Calculated properties

MnP-type palladium monogermanide, r2SCAN structure, axes b < a < c
functional: GGA-PBEsol
ballistic conductance per area (across the (001) plane): 0.401 ×10¹⁵ S/m²
ballistic conductance per area (across the (100) plane): 0.514 ×10¹⁵ S/m²
ballistic conductance per area (across the (010) plane): 0.493 ×10¹⁵ S/m²
ballistic conductance per area (across the (110) plane): 0.522 ×10¹⁵ S/m²
ballistic conductance per area (across the (101) plane): 0.498 ×10¹⁵ S/m²
ballistic conductance per area (across the (011) plane): 0.484 ×10¹⁵ S/m²

TiP-type hafnium phosphide, r2SCAN structure
functional: GGA-PBEsol
ballistic conductance per area (across the (0001) plane): 0.223 ×10¹⁵ S/m²
ballistic conductance per area (across the (10-10) plane): 0.306 ×10¹⁵ S/m²
ballistic conductance per area (across the (11-20) plane): 0.311 ×10¹⁵ S/m²
ballistic conductance per area (across the (10-11) plane): 0.301 ×10¹⁵ S/m²

Pb2BiAuTe2S3 (space group Pmmn), r2SCAN structure, axes a < c < b
functional: GGA-PBEsol
remark: without dispersion, so weakly bound layers or chains may lie too far apart
ballistic conductance per area (across the (111) plane): 0.110 ×10¹⁵ S/m²

Ca$_2$In (space group Pnma), r2SCAN structure, axes b < a < c
functional: r²SCAN
ballistic conductance per area (across the (111) plane): 0.197 ×10¹⁵ S/m²

TiIrGe (space group Pnma), r2SCAN structure, axes b < a < c
functional: r²SCAN
ballistic conductance per area (across the (111) plane): 0.422 ×10¹⁵ S/m²

Ti$_5$Si$_3$ (pentatitanium trisilicide) (space group P6$_3$/mcm)
functional: LAK
remark: not checked against measurements
ballistic conductance per area (across the (0001) plane): 0.401 ×10¹⁵ S/m²
ballistic conductance per area (across the (10-10) plane): 0.279 ×10¹⁵ S/m²
ballistic conductance per area (across the (11-20) plane): 0.276 ×10¹⁵ S/m²
ballistic conductance per area (across the (10-11) plane): 0.377 ×10¹⁵ S/m²
ballistic conductance per area (mean over all planes): 0.340 ×10¹⁵ S/m²

BaPb (space group Cmcm), r2SCAN structure, axes c < a < b
functional: GGA-PBEsol
ballistic conductance per area (across the (001) plane): 0.191 ×10¹⁵ S/m²
ballistic conductance per area (across the (100) plane): 0.150 ×10¹⁵ S/m²
ballistic conductance per area (across the (010) plane): 0.0781 ×10¹⁵ S/m²
ballistic conductance per area (across the (110) plane): 0.146 ×10¹⁵ S/m²
ballistic conductance per area (across the (101) plane): 0.183 ×10¹⁵ S/m²
ballistic conductance per area (across the (011) plane): 0.182 ×10¹⁵ S/m²

Li2PtGa (space group F-43m), r2SCAN structure
functional: r²SCAN
ballistic conductance per area (across the (001) plane): 0.902 ×10¹⁵ S/m²
ballistic conductance per area (across the (110) plane): 0.856 ×10¹⁵ S/m²
ballistic conductance per area (across the (111) plane): 0.851 ×10¹⁵ S/m²

hcp zinc, r2SCAN structure
functional: LAK
ballistic conductance per area (across the (0001) plane): 0.818 ×10¹⁵ S/m²
ballistic conductance per area (across the (10-10) plane): 0.680 ×10¹⁵ S/m²
ballistic conductance per area (across the (11-20) plane): 0.724 ×10¹⁵ S/m²
ballistic conductance per area (across the (10-11) plane): 0.737 ×10¹⁵ S/m²

BaSn (space group Cmcm), r2SCAN structure, axes c < a < b
functional: LAK
ballistic conductance per area (across the (001) plane): 0.0970 ×10¹⁵ S/m²
ballistic conductance per area (across the (100) plane): 0.0692 ×10¹⁵ S/m²
ballistic conductance per area (across the (010) plane): 0.0341 ×10¹⁵ S/m²
ballistic conductance per area (across the (110) plane): 0.0670 ×10¹⁵ S/m²
ballistic conductance per area (across the (101) plane): 0.0874 ×10¹⁵ S/m²
ballistic conductance per area (across the (011) plane): 0.0921 ×10¹⁵ S/m²

Zr$_5$Rh$_2$In$_4$ (space group Pbam), r2SCAN structure, axes c < a < b
functional: r²SCAN
ballistic conductance per area (across the (111) plane): 0.332 ×10¹⁵ S/m²

Ca$_3$Ag$_2$Al$_7$ (space group R-3m), r2SCAN structure
functional: HSE
ballistic conductance per area (across the (0001) plane): 0.318 ×10¹⁵ S/m²
ballistic conductance per area (across the (10-10) plane): 0.518 ×10¹⁵ S/m²
ballistic conductance per area (across the (11-20) plane): 0.534 ×10¹⁵ S/m²
ballistic conductance per area (across the (10-11) plane): 0.514 ×10¹⁵ S/m²